DFT-PBE gives Ni3Sn4 (space group #12) ((100)-plane biaxial strain: -3%) a density of states within about 0.2 eV of the Fermi level of 0.360 states/eV per atom.
MS2 predicts that WMoAl10 (space group P312) has a density of states within about 0.4 eV of the Fermi level of 0.174 states/eV per atom.